Computed values

[HSE06] ideal beta-cristobalite GeO2: enthalpy of formation = -1.58 eV/atom; vs experiment: GeO2 (phase not stated): formation enthalpy = -580 kJ/mol, or -2.004 eV/atom (298 K)